Formula & Space group & Case & Method & Remark & Lattice thermal conductivity at 300 K with defect scattering from the mass difference only [W/mK] \\
\hline
4H-SiC & P63mc & Te on C's site, 4H polytype, quasi-cubic (k) C site, charge +2, no free-carrier scattering, 1e20 defects/cm³, averaged over directions & PBEsol (partly with r2SCAN force constants) + T-matrix and Boltzmann transport & the same calculation in r2SCAN missed its lab check on dopants that give free carriers; from a small supercell, whose images affect the defect strongly & 144 \\